Computed values

[DFT (PBEsol)] amorphous SiO2 with a surface OH density of 4.1 nm⁻², band of the antisymmetric Si-O stretch of OH bonded to Si (mixed with the bend of OH bonded to Si; Si-O stretch of OH bonded to Si; one mode per cell), in-plane cell area of 1.5 nm² (remark: one small patch, and a learned potential made the glass): mean length of the stretching bonds = 1.611 Å
[DFT (PBEsol)] amorphous InGaZnO4 with a surface OH density of 6.9 nm⁻², band of the Al-O stretch of O bonded to Al and two Zn (one mode per cell) at the reacting site after the step O-H* + O-AlCl2* → (O)2AlCl* + HCl (earlier: AlCl3 monomer binds at O-H and loses Cl as HCl), in-plane cell area of 1.2 nm² (remark: one small patch, and a learned potential made the glass; other bonds also changed, which the equation doesn't show; the product may have lower forms): mean length of the stretching bonds = 1.743 Å
[rev-vdW-DF2] β-Si3N4(0001) functionalized with NH2 at 6.0/nm² and NH at 6.0/nm², band of the symmetric N-H stretch of NH2 bonded to Hf (the higher in wavenumber of 2 such; one mode per cell) at the reacting site before the step N-HfCl(NH2)2* + NH3 → N-Hf(NH2)3* + HCl (earlier: HfCl4 binds at N-H and loses Cl as HCl, then NH3 replaces the grafted group's Cl with NH2, releasing HCl (twice)), in-plane cell area of 1.5 nm²: mean length of the stretching bonds = 1.022 Å
[DFT (PBEsol)] otherwise bare Si(001)-2×1, band of the Si-Cl stretch of Cl bonded to Si (one mode per cell) at the reacting site before the step Cl* + H* → HCl(g) (at neighbouring atoms of two dimers in one row (Si-Cl and Sn-H)), in-plane cell area of 2.4 nm²: mean length of the stretching bonds = 2.078 Å
[DFT (PBEsol)] bare Ru(0001), band of the Mo-O stretch of O bonded to Mo (one mode per cell) at the reacting site after the step MoO2Cl* → MoO2* + Cl* (earlier: MoO2Cl2 dissociates at its bond to Cl), 1.0 nm² cell (remark: the product may have lower forms): mean length of the stretching bonds = 1.702 Å